Ag4TiGeS6 (space group P1) was studied in LDA (remark: doubtful: it includes the strain energy of another functional's geometry), where its ΔH$_{mix}$ relative to Ag$_{2}$GeS$_{3}$ (Cc) and Ag$_{2}$TiS$_{3}$ (Cc) equals -5.232 meV atom⁻¹.